orthorhombic SrGe in Pnma by DFT (r2SCAN) => EFG V_zz (Sr) 4.31 ×10²¹ V/m², EFG asymmetry (Sr) 0.06, Sr NQCC (absolute value) 31.8 MHz, maximum strontium nuclear quadrupole resonance (NQR) frequency 5.29 MHz, EFG V_zz (Ge) -12.4 ×10²¹ V/m², EFG asymmetry (Ge) 0.63
AgGeF6 in P-1 by DFT (r2SCAN) => EFG V_zz (Ag) -23.9 ×10²¹ V/m², EFG asymmetry (Ag) 0.07, EFG V_zz (Ge) -7.86 ×10²¹ V/m², EFG asymmetry (Ge) 0.06, Ge NQCC (absolute value) 37.2 MHz, maximum germanium nuclear quadrupole resonance (NQR) frequency 6.21 MHz